Computed values

Calculations on the gas-phase dissociative electron attachment e⁻ + Sn(nBu)Cl2 → Sn(nBu)Cl + Cl⁻ with B2GP-PLYP-D3(BJ)//ωB97X-D3(BJ) (remark: not checked against measurements) yield a minimum energy thermochemically required for the reaction at 0 K of -1.03 eV.